Simulation summary

ordered Ba0.5Sr0.5Sb (space group P-62m, No. 189) by r2SCAN+rVV10 => atomic volume 40.0 Å³ per atom
MgIn8Sn2 (space group C2/m) by DFT-r2SCAN => atomic volume 28.5 Å³ per atom
FeNbTi2 (space group P4/mmm, No. 123) by DFT-r2SCAN => atomic volume 15.4 Å³ per atom
Cs2ThPu3O12 (space group R-3) by r2SCAN+U => atomic volume 19.9 Å³ per atom
C10H9Cl2N3Zn (space group P-1, No. 2) by r2SCAN+rVV10 => atomic volume 10.9 Å³ per atom
Ba2S5Sn2 (space group C2/m, No. 12) by r2SCAN+rVV10 => atomic volume 28.2 Å³ per atom
Co2Y2Zn3 (space group C2/m, No. 12) by DFT-r2SCAN => atomic volume 17.5 Å³ per atom
Cu2Ga2NiPdZr2 (space group P-4m2, No. 115) by DFT-r2SCAN => atomic volume 15.0 Å³ per atom
Ru2ScV (space group Fm-3m, No. 225) by DFT-r2SCAN => atomic volume 14.6 Å³ per atom
GePt5 (space group C2/m, No. 12) by DFT-r2SCAN => atomic volume 15.3 Å³ per atom
Au2Sb2Sr (space group P21/m, No. 11) by r2SCAN+rVV10 => atomic volume 25.4 Å³ per atom
Ga2Pt2Zn (space group P-3m1, No. 164) by DFT-r2SCAN => atomic volume 16.1 Å³ per atom
Ba2YSnO6 (space group Fm-3m) by DFT-r2SCAN => atomic volume 15.6 Å³ per atom
CoFeMnO4 (space group P4122, No. 91) by r2SCAN+U => atomic volume 10.8 Å³ per atom
YCu2Zn4 (space group I4/mmm) by DFT-r2SCAN => atomic volume 15.1 Å³ per atom
AlLa2Ni2 (space group P4/mbm, No. 127) by DFT-r2SCAN => atomic volume 21.3 Å³ per atom
KInGeO4 (space group P21/m) by DFT-r2SCAN => atomic volume 15.6 Å³ per atom
AuCuGa2Se4 (space group I-42m, No. 121) by DFT-r2SCAN => atomic volume 23.1 Å³ per atom
Cr2Pu5S12 (space group C2/m, No. 12) by DFT-r2SCAN => atomic volume 22.6 Å³ per atom
Cl4F2Rb2Th (space group C2/m, No. 12) by r2SCAN+rVV10 => atomic volume 27.1 Å³ per atom
C14H14N4O7 (space group P21) by r2SCAN+rVV10 => atomic volume 9.5 Å³ per atom
ordered Sr1.5Ca0.5Au (space group C2/m, No. 12) by DFT-r2SCAN => atomic volume 37.5 Å³ per atom
BaBiRhSb (space group Cmcm, No. 63) by r2SCAN+rVV10 => atomic volume 28.2 Å³ per atom
ZrCu4 (space group I4/m) by DFT-r2SCAN => atomic volume 13.6 Å³ per atom
La3Rh2Sn7 (space group Cmmm, No. 65) by DFT-r2SCAN => atomic volume 25.7 Å³ per atom
ScMgPd4Ga2 (space group P4/mmm) by DFT-r2SCAN => atomic volume 15.4 Å³ per atom
Cs2AgHgBr5 (space group Cmc21) by r2SCAN+rVV10 => atomic volume 35.9 Å³ per atom
AuSb (space group P63/mmc, No. 194) by DFT-r2SCAN => atomic volume 23.7 Å³ per atom
C14H16F3NO2 (space group P-1, No. 2) by r2SCAN+rVV10 => atomic volume 8.8 Å³ per atom
Ba2PdSn3 (space group Fmmm, No. 69) by DFT-r2SCAN => atomic volume 33.2 Å³ per atom
C3Ga3Sc2V4 (space group C2/c, No. 15) by DFT-r2SCAN => atomic volume 13.0 Å³ per atom
KRb2Se4U (space group P2/m, No. 10) by r2SCAN+rVV10 => atomic volume 33.2 Å³ per atom